Calculated properties

When the reaction Zn-O + H2 → Zn-H + H-O of one molecule with one Zn-O bond in ZnSnO$_3$ in the amorphous state (at one 2.07 Å bond picked as typical, with the attacked Zn bonded to 4 O, and the leaving O to 3 Zn and 1 Sn at angles of 80°, 109° and 125° to the bond, at the transition state) is calculated with r2SCAN+rVV10 (remark: a learned potential made the glass; other bonds change too; reducing the cations instead may be far more favourable; a higher saddle may lie on the way), the imaginary frequency ν‡ with the rest of the glass network frozen is 359 cm-1, the interatomic distance from the attacked Zn center to the leaving-group O is 2.64 Å, the Zn···H separation of the attacked centre and the guest molecule's attacking atom is 1.97 Å, the attacking hydrogen–transferred hydrogen separation is 0.90 Å and the distance between the leaving O and the transferred H is 1.33 Å.

We ran r2SCAN on HSE06 geometries on Tc at the Hf position in monoclinic HfO2 [P2_1/c] (charge 0, spin 3/2, about C1 symmetry, nucleus: O with 1 Tc at 1.97 Å and 2 Hf at 2.08 to 2.09 Å, 1.97 Å from the atom with the most spin) (remark: in a test radical the isotropic part was over 25% off the all-electron value) and found that its ¹⁷O isotropic hyperfine coupling constant is -3.57 MHz and its ¹⁷O anisotropic hfi parameter (A∥ − a)/2 is 2.65 MHz.

When the $\mathrm{Ir_{Re}}$ defect in rhenium (Re) [P6$_3$/mmc, no. 194] is calculated with DFT-r2SCAN (remark: not checked against measurements), the heat of solution of Ir from bulk iridium is -0.89 eV.

We ran DFT-r2SCAN on an O atom (bonded to 1 In, 1 Ga and 2 Zn; 2.99 Å from the defect) at an O vacancy holding one H (charge +1; as H on metal; the missing O was bonded to 1 In and 2 Ga; nearest metals Ga at 1.6 Å, Ga at 2.8 Å, In at 2.8 Å, In at 2.9 Å and Zn at 3.2 Å) in amorphous In-Ga-Zn oxide (In:Ga:Zn = 1:2:1) (remark: not checked against measurements; a learned potential made the glass; without the cell's charged background, about 0.2 eV higher per unit of positive charge; with the core hole its sign may differ) and found that its initial-state O 1s core-level binding energy shift relative to the O average in the defect-free film is 0.08 eV and its O 1s BE shift (initial state only, same atom, defective minus pristine) is -0.01 eV.

We ran r2SCAN+rVV10 on the etch step *GaF + HCl(g) → *GaF-Cl + H (on 1 N) (HCl splitting its H-Cl bond) on F/H-terminated GaN(10-10) (one F per surface Ga, one H per surface N) (supercell cross-section 0.99 nm²) and found that its final-state length of the newly formed Ga–Cl bond is 2.15 Å.

We ran DFT-r2SCAN on the $\mathrm{S_{As}}$-$\mathrm{V_{In}}$ complex in CuAu-I ordered In$_{0.5}$Ga$_{0.5}$As [P-4m2, no. 115] (alternating In and Ga (001) planes (real alloy largely random), charge state -2) (remark: such values missed their lab check, which had only other elements; one k-point can split like atoms by about 0.3 eV) and found that its In 3d binding energy shift relative to defect-free bulk in the initial-state approximation (single atom 5.1 Å from the defect centre) is -0.52 eV and its average change in gallium 2p binding energy from its perfect-crystal value for 2 atoms 5.2 Å from the defect center (initial-state approximation) is -0.59 eV.

We ran DFT-PBEsol on the band of the antisymmetric N-H stretch of hydrogen-bonded NH2 bonded to Al and Hf (one mode per cell) at the reacting site after the step N-H* + N-Hf(NH2)3* → (N)2Hf(NH2)2* + NH3 (earlier: HfCl4 binds at N-H and loses Cl as HCl, then NH3 replaces the grafted group's Cl with NH2, releasing HCl (three times)) on saturated AlN(10-10) with one Al–NH$_2$ bond per topmost Al and one N–H bond per topmost N (supercell cross-section 0.9 nm²) (remark: the product may have lower forms) and found that its average length of the stretching bonds is 1.038 Å.

We ran DFT-PBEsol on hexagonal wurtzite Al$_{0.67}$Sc$_{0.33}$N with a cation-site Zn fraction of 2.08% and an anion-site O fraction of 2.08% (zero pressure, single Al$_{31}$Sc$_{16}$ZnN$_{47}$O SQS realization, uniform (no nucleation or domain walls) switching through the layered hexagonal structure) and found that its c-axis spontaneous polarization, half the polarization change on switching is 105.7 μC/cm².

We ran optB88-vdW on rev-vdW-DF2 geometries on an ordered monolayer of the phosphonic acid C12H27O3P (R-PO(OH)2 → RPO3* + H2, R = dodecyl) on clean Al(111) single-crystal surface (1-molecule cell, 4.84 molecules/nm²) (remark: this kind of calculation missed its lab check; such changes were mostly too negative; noisy by about 0.05 eV; a thicker slab binds a little more weakly; the molecules pull a cation off the surface, and may etch it) and found that its work function shift ΔΦ on coating is -1.75 eV.

We ran r2SCAN+rVV10//rev-vdW-DF2 on TiBr$_4$* + SiI$_3$* → TiBr$_3$* + SiBrI$_3$* over Si-terminated C49 TiSi$_2$(021), with the axes ordered a < c < b (remark: this method puts whole depositions too far uphill; an adsorbed state has a lower form, perhaps behind a barrier; the surface itself rearranges; an adsorbate has partly split) and found that its Δ$_r$E for separately adsorbed species is 0.08 eV.

We ran rev-vdW-DF2 on the reaction RuF5* → RuF4* + F* on Ru/Si-terminated CsCl-type RuSi(110) precovered with 4.1 I per nm² (0.97 nm² cell) (remark: this method missed its lab check on clean surfaces' barriers; the layer rearranges into a higher form than its reference, and a lower one may exist; no saddle, as the path falls straight to the products) and found that its apparent activation energy along the proposed path, relative to the reactant in the gas phase is -3.01 eV.

When a single Cl adatom on bare Si(100), with buckled dimers (p(2×2)) is calculated with transition-state theory on rev-vdW-DF2 with r2SCAN+rVV10's prefactor (remark: the same calculation in r2SCAN+rVV10 missed its lab check on barriers; the search for paths was incomplete), the hopping rate per path in the second easiest direction at 25 °C is 1.4e-08 s⁻¹, the hopping rate per path in the second easiest direction at 100 °C is 0.00019 s⁻¹, the hopping rate per path in the second easiest direction at 250 °C is 9.4 s⁻¹ and the hopping rate per path in the second easiest direction at 400 °C is 3800 s⁻¹.

When Al on Hf's site next to N on O's site in HfZrO4 [Pc] (polar orthorhombic phase, Hf and Zr in alternate (001) planes, charge +1, spin 1/2, on the O site with 2 Hf and 1 Zr at a mean 2.11 Å, about C1 symmetry, nucleus: O with 1 N at 1.40 Å, 1 Hf at 2.15 Å and 1 Zr at 2.29 Å, 1.4 Å from the atom with the most spin) is calculated with PBEsol on HSE06 geometries, the ¹⁷O isotropic hyperfine coupling constant is -2.39 MHz, the ¹⁷O anisotropic hfi parameter (A∥ − a)/2 is -20.3 MHz, the oxygen-17 quadrupole coupling constant (QCC) is -10.8 MHz and the spin density integrated over the atom's Voronoi cell is 0.116 electrons.

We ran RPBE ΔSCF on r2SCAN+rVV10 geometries on a C atom (in C2H5S; bonded to 2 H, C and S) of reacted EtSH (split into C2H5S (on Ti) and H (on Ti)) on uncovered (0001) face of titanium (θ = 0.84 nm⁻²) (remark: its lab check passed, but had no case like this; other products may be lower) and found that its BE(C 1s) relative to the Fermi edge with single-line experimental calibration is 285.04 eV.

When an O atom (bonded to 3 In and 1 Zn; 2.69 Å from the defect) at an O vacancy (charge 0; the missing O was bonded to 3 In; nearest metals In at 1.7 Å, In at 2.0 Å, In at 2.3 Å, Ga at 3.0 Å and Ga at 3.5 Å) in amorphous In-Ga-Zn-O (In:Ga:Zn = 3:2:1) is calculated with DFT-r2SCAN (remark: not checked against measurements; a learned potential made the glass; with the core hole its sign may differ), the initial-state O 1s core-level binding energy shift relative to the O average in the defect-free film is -0.60 eV and the O 1s BE shift (initial state only, same atom, defective minus pristine) is 0.14 eV.

We ran RPBE on rescaled r2SCAN geometries on an unsupported (111) film with a thickness of 1.69 nm, made of hafnium(III) nitride (HfN) [Fm-3m, no. 225] (13-layer slab, Hf-terminated on both sides) (remark: not checked against measurements) and found that its energy ΔE above the bulk crystal at T = 0 K with Hf metal as the reservoir for atoms in excess of stoichiometry is 0.154 eV per atom and its excess energy normalised by nominal surface area (T = 0 K, extra atoms referred to hafnium metal) is 1.78 J/m^2.